Within r2SCAN+rVV10, CoWCl7 (No. 131) is found to have a ρ_calc of 3.42 g/cc, an E_hull (compound itself excluded from the hull) of 57 meV atom⁻¹ and a cohesion energy of 3.55 eV/atom.
matlockite-type strontium bromide fluoride (No. 129) was studied in HSE06 hybrid DFT, where its magnetization M equals 0.0 μB/atom.
Li3Cr2MoO6 (No. 12) was studied in r2SCAN meta-GGA, where its calculated bandgap energy equals 2.1 eV.
LiCr2O4 (No. 15) was studied in r2SCAN+U, where its ρ_calc equals 4.21 g/cc and its E_hull (compound itself excluded from the hull) equals 30 meV atom⁻¹.
Within HSE06 hybrid DFT, LiGaSi2N4 (No. 82) is found to have a magnetization M of 0.0 μB/atom.
NiTi2O5 (No. 36) was studied in r2SCAN+U, where its volume per atom equals 11 Å³ per atom.
CsBaNpZrO6 (No. 129) was studied in HSE06 hybrid DFT, where its calculated minimum vertical gap between the valence and conduction bands equals 3.02 eV.
Within r2SCAN meta-GGA, gamma''-NbNi3 is found to have a ρ_calc of 9.26 g/cc, an E_hull (compound itself excluded from the hull) of 7 meV atom⁻¹, a cohesion energy of 5.37 eV/atom and a Fermi-level density of states of 0.38 per eV per atom.